PET-MAD-S 1.6 (machine-learned potential) run on B₄P₂AsSb (010) (space group Cm, monoclinic), d_slab = 6.7 Å finished: surface energy = 1.58 J/m2
BLYP run on Ni3Fe (space group P4/nmm), (100) surface, 3.7 Å film (remark: doubtful: it includes the strain energy of another functional's geometry) finished: surface energy = 1.97 J/m2
DFT-r2SCAN run on IrPt (001) (space group I4₁/amd, tetragonal), d_slab = 7.8 Å finished: surface energy = 2.58 J/m2
HISS run on AlBN2 (space group Pc), (010) surface, 11.3 Å film (remark: doubtful: it includes the strain energy of another functional's geometry) finished: surface energy = 2.47 J/m2
DFT-r2SCAN run on low-temperature orthorhombic NaCN (space group Pmmn), (001) surface, 4.9 Å film finished: surface energy = 0.47 J/m2
DFT-PBEsol run on Ba₈AuIn₂ (110) (space group C2/m, monoclinic), d_slab = 11.2 Å finished: surface energy = 0.48 J/m2
DFT-HSE06 run on SrPtZn (101̄0) (space group P6̄2m, hexagonal), d_slab = 18.8 Å (remark: doubtful: it includes the strain energy of another functional's geometry) finished: surface energy = 0.81 J/m2
DFT-PBEsol run on Cs₂IrCl₄Br₂ (100) (space group I4/mmm, tetragonal), d_slab = 14.8 Å finished: surface energy = 0.12 J/m2
DFT-r2SCAN run on AgIn₂AsSe₂ (100) (space group I4̄m2, tetragonal), d_slab = 4.3 Å finished: surface energy = 0.38 J/m2
DFT-r2SCAN run on Ca₃Ga₄Si₂ (001) (space group C2/m, monoclinic), d_slab = 16.5 Å finished: surface energy = 0.80 J/m2
HSE12 run on Mn5ZnGa2 (space group I4/mmm), (100) surface, 5.6 Å film (remark: doubtful: it includes the strain energy of another functional's geometry) finished: surface energy = 1.02 J/m2
DFT-r2SCAN run on ScHfAg (space group Pnma), (100) surface, 9.5 Å film finished: surface energy = 1.66 J/m2
PBEsol+SOC run on NiAs-type IrSn (110) (space group P6₃/mmc, hexagonal), d_slab = 10.4 Å (remark: doubtful: it includes the strain energy of another functional's geometry) finished: surface energy = 1.35 J/m2
rev-vdW-DF2 run on NbW2 (space group P-3m1), (10-10) surface, 3.9 Å film finished: surface energy = 3.55 J/m2
DFT-PBEsol run on Pb₂Sn₂S₃Se (110) (space group P4mm, tetragonal), d_slab = 5.9 Å finished: surface energy = 0.14 J/m2
mBEEF run on Y5Au4Al (space group P4/mmm), (101) surface, 13.9 Å film (remark: doubtful: it includes the strain energy of another functional's geometry) finished: surface energy = 1.33 J/m2
DFT-PBEsol run on Mg₄AlSn (101) (space group P4/mmm, tetragonal), d_slab = 15.4 Å finished: surface energy = 0.59 J/m2
vdW-DF3-opt2 run on Bi₂S₃ (0001) (space group R3̄c, rhombohedral), d_slab = 12.4 Å (remark: doubtful: it includes the strain energy of another functional's geometry) finished: surface energy = 0.46 J/m2
DFT-HSE06 run on InAl₃As₂Sb₂ (112̄0) (space group P3m1, trigonal), d_slab = 8.5 Å finished: surface energy = 0.43 J/m2
DFT-r2SCAN run on ZrRhAu (110) (space group I4mm, tetragonal), d_slab = 12.1 Å finished: surface energy = 1.45 J/m2
GAM run on MoAs₂ (010) (space group C2/m, monoclinic), d_slab = 8.2 Å (remark: doubtful: it includes the strain energy of another functional's geometry) finished: surface energy = 1.14 J/m2
PET-OMat-S (machine-learned potential) run on LaY₄Al₂ (101̄1) (space group R3̄m, rhombohedral), d_slab = 9.0 Å finished: surface energy = 0.96 J/m2
r2SCAN+D3(BJ)-ATM run on Cs₅CuAs₂ (101̄0) (space group R3̄m, rhombohedral), d_slab = 8.8 Å (remark: doubtful: it includes the strain energy of another functional's geometry) finished: surface energy = 0.35 J/m2
DFT-HSE06 run on BaPdS₂ (110) (space group Cmcm, orthorhombic), d_slab = 11.3 Å finished: surface energy = 0.34 J/m2
DFT-HSE06 run on MgSc₂N (101̄0) (space group P6₃/mmc, hexagonal), d_slab = 11.1 Å (remark: doubtful: it includes the strain energy of another functional's geometry) finished: surface energy = 1.41 J/m2
r2SCAN+SOC run on Nb₈Au (110) (space group I4/mmm, tetragonal), d_slab = 13.7 Å (remark: doubtful: it includes the strain energy of another functional's geometry) finished: surface energy = 2.65 J/m2
DFT-r2SCAN run on ScNiC₂ (100) (space group P4/nmm, tetragonal), d_slab = 6.7 Å finished: surface energy = 2.22 J/m2
r2SCAN+SOC run on Ta₄C₂SbAs (112̄0) (space group P6̄m2, hexagonal), d_slab = 5.0 Å (remark: doubtful: it includes the strain energy of another functional's geometry) finished: surface energy = 2.07 J/m2
DFT-HSE06 run on MgYPt₂ (110) (space group P4/mmm, tetragonal), d_slab = 4.9 Å (remark: doubtful: it includes the strain energy of another functional's geometry) finished: surface energy = 1.08 J/m2
WC run on BaIrIn₂ (001) (space group Cmcm, orthorhombic), d_slab = 16.1 Å (remark: doubtful: it includes the strain energy of another functional's geometry) finished: surface energy = 0.84 J/m2
DFT (LDA) run on Ti₃MoCo₂ (101) (space group P4/mmm, tetragonal), d_slab = 8.6 Å (remark: doubtful: it includes the strain energy of another functional's geometry) finished: surface energy = 2.87 J/m2
DFT-r2SCAN run on CaBiS2Cl (space group C2/m), (100) surface, 19.7 Å film finished: surface energy = 0.39 J/m2